tetragonal AuCuPdTi (space group No. 119) | DFT-r2SCAN | net magnetization: 0.16 μB/atom
tetragonal GeTe3 (space group No. 123) | PET-OMAD-S (machine-learned potential) (remark: without LO-TO splitting) | top zone-centre optical mode: 165 cm⁻¹
rhombohedral GaAlSrB2O7 (space group No. 146), biaxial ε∥ = +1.5%, (0001) plane | DFT-r2SCAN (remark: without LO-TO splitting) | top zone-centre optical mode: 1267 cm⁻¹
orthorhombic Be4SO3 (space group No. 38), biaxial ε∥ = +1%, (001) plane | DFT (LDA) | calculated Eg^dir: 2.887 eV
orthorhombic MgCaBaTe3 (space group No. 63), biaxial ε∥ = +3%, (100) plane | DFT-PBEsol | min. optical phonon freq. at Γ (imag. as negative): 23.56 cm⁻¹ | mean electronic dielectric constant ε∞: 6.567 | orientationally averaged refractive index in the long-wavelength limit: 2.562
monoclinic PtSiS3 (space group No. 12) | r²SCAN+rVV10 | average distance from S to its 2 nearest neighbors: 2.209 Å
trigonal Zn8SeTe7 (space group No. 156), biaxial ε∥ = -1%, (10-10) plane | GW (G₀W₀@r²SCAN) | calculated Eg: 1.85 eV
tetragonal Ru3Nb2Sc (space group No. 123), in the YNb2Ru3 lattice | DFT-HSE06 | mean density of states in a window of roughly ±0.2 eV centred on EF: 0.633 states/eV per atom
orthorhombic Mo2AsP (space group No. 26) | r²SCAN+SOC | mean density of states in a window of roughly ±0.2 eV centred on EF: 0.516 states/eV per atom
trigonal NbVZrN3 (space group No. 156) | MACE-MPA-0 (machine-learned potential) | GH: 92.49 GPa | Young's modulus (Voigt–Reuss–Hill average): 246.7 GPa | elastic stiffness constant C11: 372.6 GPa | elastic stiffness constant C12: 182.5 GPa | elastic stiffness constant C13: 201.3 GPa | elastic stiffness constant C33: 312.0 GPa
orthorhombic TaLi3Se2Te2 (space group No. 35), uniaxially strained by -0.75% along [010] | PET-OMat-S (machine-learned potential) | average volume per atom: 33.8 Å^3/atom
monoclinic AuAgAs2O4 (space group No. 6) | DFT-PBEsol | static dielectric constant ε0: 34.3
tetragonal Al3Co4Mo (space group No. 123) | DFT-HSE06 | calculated Eg: 0.00 eV
tetragonal PdRh2MgB (space group No. 123) | AM05 | average volume per atom: 13.5 Å^3/atom
orthorhombic Zn2Ag3CuY (space group No. 42) | DFT-r2SCAN | mass density: 8.394 g/cc | mean NN distance: 2.641 Å | cell parameter a: 5.169 Å | b: 9.485 Å | cell parameter along the c axis: 9.794 Å | average distance from Cu to its 11 nearest neighbors: 2.826 Å
tetragonal Ga2Sc2La (space group No. 139) | DFT-HSE06 | calculated Eg: 0.00 eV
HfTa2C3 (space group Immm) | DFT (LDA) | mean density of states in a window of roughly ±0.2 eV centred on EF: 0.275 states/eV per atom
tetragonal ZnCdMg2Se4 (space group No. 115) | DFT-HSE06 | calculated Eg^dir: 2.672 eV
Ga2Al3As5 (space group Cm) | SevenNet-0 (machine-learned potential) | θD from the mean sound velocity: 314.7 K
tetragonal Zr2Sb (space group No. 139) | DFT-PBEsol | mean density of states in a window of roughly ±0.4 eV centred on EF: 0.684 states/eV per atom
rhombohedral AlGaN2 (space group No. 166) | DFT-r2SCAN (remark: without LO-TO splitting) | top zone-centre optical mode: 716 cm⁻¹
rhombohedral Zn3Cd2SSe4 (space group No. 160), -4.5% (11-20) biaxial strain, out-of-plane dimension fixed | DFT-PBEsol | elastic strain energy: 46.81 meV/atom | average in-plane stress (σxx + σyy)/2 (tensile > 0): -7.574 GPa
InGaN2 (space group P-4m2), +1% biaxial strain in the (100) plane | PBEsol on HSE06 bands + spin-orbit coupling | electron mobility (directional average, 300 K): 3284 cm2/V·s | directionally averaged electron mobility in the plane of the applied strain at T = 300 K: 3239 cm2/V·s | electron mobility μ⊥ (perpendicular to the strained plane, T = 300 K): 3375 cm2/V·s | isotropically averaged hole mobility (T = 300 K): 170.8 cm2/V·s | average hole mobility in the strained plane at 300 K: 67.49 cm2/V·s | hole mobility μh normal to the plane of strain at 300 K: 377.4 cm2/V·s
cubic Co2LiSi (space group No. 225) | DFT-r2SCAN | mass density: 6.418 g/cc | mean NN distance: 2.342 Å | cell parameter a: 5.409 Å | mean bond length between the Co site and its 8 nearest neighbours: 2.342 Å